## cubic TiAl3, Ge_Al defect, 1/24 substitution
GGA-PBEsol results
remark: doubtful
ΔE_sub: 0.4 eV

## RaIrPtSe6 (radium iridium platinum selenide) [P312, no. 149]
r²SCAN results
crystallographic density D_x: 6.734 g cm⁻³
mean nearest-neighbour (NN) spacing: 2.564 Å
a-axis lattice constant: 6.412 Å
lattice constant c: 7.530 Å
average distance from Se to its 2 nearest neighbors: 2.469 Å

## intermetallic ZrTi2Fe3 [P4/mmm, no. 123]
GGA-PBEsol results
a-axis lattice constant: 2.982 Å
lattice constant c: 9.012 Å
crystallographic density D_x: 7.348 g cm⁻³
mean nearest-neighbour (NN) spacing: 2.563 Å
closest atom–atom distance: 2.537 Å

## intermetallic NbNiSn [F-43m, no. 216], (110) surface plane, 10.5 Å slab
GGA-PBEsol results
density of states within about 0.2 eV of the Fermi energy: 0.500 states/eV per atom

## Mg3Cd3S5Te [Cm, no. 8], V_S^0 defect (site 5 of 5), 36 atoms per supercell, pure elements as reference
HSE results
remark: doubtful: it includes the strain energy of another functional's geometry
defect formation energy: 3.6 eV

## Sc4RhNi2 [R-3m]
HSE results
density of states within about 0.4 eV of the Fermi energy: 0.435 states/eV per atom

## intermetallic Zr10Ga3Bi3 [P-62m, no. 189], Ga_Zr^0 defect (next to 3 Bi, 2 Ga and 10 Zr), 32-atom simulation cell
DFT-LDA results
density of states within about 0.4 eV of the Fermi energy: 0.718 states/eV per atom

## In5GaP3As3 [Pm, no. 6], Ga_i^0 defect, 24-atom simulation cell
GGA-PBEsol results
calculated energy gap between occupied and unoccupied states: 0.000 eV

## Sc3AsTe [P21/m], Bi substituting for Sc (12-fold site), 1 in 18
PET-MAD-S 1.6 (machine-learned potential) results
ΔE_sub: 0.6 eV

## ScGaO3 (scandium gallium oxide) [C2/c, no. 15], (001) surface plane, 5.3 Å slab
HISS results
ionization potential: 8.0 eV

## Mo2GaC MAX phase [P63/mmc, no. 194], Ru_Mo defect, 1/16 substitution
r²SCAN-L results
density of states within about 0.4 eV of the Fermi energy: 0.608 states/eV per atom

## ordered Ga0.4Al0.6P [C2, no. 5]
PET-OMAD-S+D3(BJ) (machine-learned potential) results
volume: 20 Å^3/atom

## CaLa2RhS2O4 [P-1, no. 2]
SevenNet-0 (machine-learned potential) results
remark: doubtful: the cell and its end members may not have kept one structure
formation energy referenced to the R-3 phases of CaLa2RhO6 and CaLa2RhS6: 41.39 meV atom⁻¹

## intermetallic Hf3Ir2RhAl3 [P-62m, no. 189]
MACE-MPA-0 (machine-learned potential) results
volume: 17 Å^3/atom

## intermetallic TiFeIrIn [F-43m, no. 216], Pt_Ir defect, 1/8 substitution
PBEsol+DMFT results
largest lasting magnetic moment of any d shell in the paramagnetic regime: 0.532 μ_B
largest instantaneous d-shell magnetic moment: 1.810 μ_B

## intermetallic Rh4CoNi5 [C2/m, no. 12], (100) surface plane, 6.4 Å slab
r²SCAN results
work function φ: 4.6 eV

## intermetallic Ca3Ag4Al7 [P-1, no. 2], Ag_Al^0 defect (6-fold site), 28 atoms per supercell, pure elements as reference
HSE results
remark: doubtful: it includes the strain energy of another functional's geometry
defect formation energy: 0.0 eV

## La3MnGa3Ge2 (lanthanum manganese gallium germanide) [P-62m, no. 189], (10-10) surface plane, 12.4 Å slab
GGA-PBEsol results
remark: not the ground state
magnetization M: 0.3 Bohr magnetons per atom

## YScTl2Te4 (yttrium scandium thallium telluride) [P2/m, no. 10], Tl_Y^0 defect, 32-atom simulation cell
r²SCAN results
average outward relaxation of the first-neighbor shell around the defect: 0.061 Å
largest displacement magnitude among host-lattice atoms: 0.076 Å

## NaInSe2 (sodium indium selenide) [R-3m, no. 166], (11-20) surface plane, 9.9 Å slab
LAK results
ionization potential: 5.2 eV

## intermetallic YAu2In, thin film exposing the (110) face, approximately 7 Å thick
r²SCAN results
density of states within about 0.2 eV of the Fermi energy: 0.459 states/eV per atom

## intermetallic La4GaSn3 [Pmm2, no. 25]
HSE results
density of states within about 0.4 eV of the Fermi energy: 0.658 states/eV per atom

## RaCa2Sb2 (radium calcium antimonide) [P-3m1, no. 164], S_Sb defect, 1/12 substitution
HSE results
remark: doubtful
cell spin magnetic moment: 0.500 μ_B
maximum local spin moment: 0.011 μ_B

## intermetallic AgCu2 [P3112, no. 151], (11-20) surface plane, 8.4 Å slab
r²SCAN+SOC results
density of states within about 0.2 eV of the Fermi energy: 0.273 states/eV per atom